Crystal & System & Functional & Remark & Result \\
\hline
free-standing ZrO2 slab (parent phase: antipolar orthorhombic Pbca, orientation: (100), cation layers: 8) & Miller indices referred to a 10.1 × 5.3 × 5.1 Å cell, clean surface & HSE06 on r2SCAN+rVV10 geometries & not checked against measurements; the k-mesh can miss a band edge & VBM depth below the mean vacuum level of the two faces 8.11 eV; mean of the top- and bottom-surface EAs 2.96 eV; calculated band gap Eg (counting any surface states) 5.15 eV \\
substrate-free Hf0.5Zr0.5O2 film 10 cation layers thick, cut parallel to the (011) plane of the monoclinic P21/c crystal & Hf planes alternating with Zr planes, no capping or adsorbates & one-shot HSE06 on r2SCAN+rVV10 orbitals and geometries & not checked against measurements; the k-mesh can miss a band edge & VBM depth below the mean vacuum level of the two faces 7.04 eV; mean of the top- and bottom-surface EAs 1.65 eV; calculated band gap Eg (counting any surface states) 5.39 eV \\
a free-standing (100) film of 6 cation layers cut from rock salt (Fm-3m) ZnO & bare & HSE06 on r2SCAN+rVV10 geometries & not checked against measurements; the k-mesh can miss a band edge & VBM depth below the mean vacuum level of the two faces 5.84 eV; mean of the top- and bottom-surface EAs 3.37 eV; calculated band gap Eg (counting any surface states) 2.48 eV \\
vacuum-separated HfO2 (001) slab containing 12 cation planes and constructed from the non-centrosymmetric orthorhombic structure (space group Pca2_1) & polarization along c, 1 OH⁻ adsorbed on the positive surface and 1 H⁺ on the negative surface per 26 Å² cell & one-shot HSE06 on r2SCAN+rVV10 orbitals and geometries & this method missed its lab check; sensitive to the arrangement of H; the k-mesh can miss a band edge & bulk-referenced ionization potential of the positively polarized surface 7.90 eV; E_vac − E_VBM(bulk) at the negative polar surface 7.26 eV \\
freestanding anatase (I41/amd) TiO2 (001) slab with 3 cation layers & clean surface & HSE06 on r2SCAN+rVV10 geometries & this method missed its lab check; the k-mesh can miss a band edge & ionization energy (IE) from the bulk VBM to the mean vacuum level of the two faces 7.99 eV \\
isolated AlN(10-10) slab of 4 cation planes built from the P6_3mc wurtzite phase & clean surface & HSE06 on r2SCAN+rVV10 geometries & this method missed its lab check; the k-mesh can miss a band edge & ionization energy (IE) from the bulk VBM to the mean vacuum level of the two faces 6.71 eV \\
freestanding corundum-type Al2O3 (α phase, R-3c) nanosheet with (10-10) faces and a thickness of 4 cation layers & Miller indices referred to a 4.8 × 4.8 × 13.0 Å cell, clean surface & r2SCAN+rVV10 & not checked against measurements; the film left that phase as it relaxed, and what it became depends on the search; the k-mesh can miss a band edge & VBM depth below the mean vacuum level of the two faces 7.20 eV; mean of the top- and bottom-surface EAs 2.98 eV; calculated band gap Eg (counting any surface states) 4.23 eV \\
free-standing (01-11) film of 6 cation layers cut from hexagonal (P-3m1) La2O3 & indexing cell: 3.9 × 3.9 × 6.1 Å, in-plane lattice: relaxed, reference area: as cut, surfaces: bare & HSE06 on r2SCAN+rVV10 geometries & this method missed its lab check; the k-mesh can miss a band edge & ionization energy (IE) from the bulk VBM to the mean vacuum level of the two faces 5.95 eV \\